Calculated properties

## amorphous indium gallium zinc oxide with In:Ga:Zn = 1:3:2
r2SCAN results
remark: a learned potential made the glass
fraction of Zn with CN = 3: 2 %
fraction of Zn with CN = 4: 78 %
fraction of Zn with CN = 5: 20 %
fraction of Zn with CN = 6: 1 %

## amorphous InGaZnO4 of low density (5.24 g/cm³), In atom (bonded to 4 O; 3.73 Å from the defect) at an O vacancy holding one H (charge +1; as H on metal; the missing O was bonded to 1 In and 2 Zn; nearest metals In at 1.9 Å, Zn at 2.2 Å, Zn at 2.3 Å, Zn at 3.3 Å and In at 4.1 Å)
HSE06 on r2SCAN geometries results
remark: such values missed their lab check, which had only other elements; a learned potential made the glass; includes a lasting rearrangement of the glass
C_Q(¹¹⁵In): -223 MHz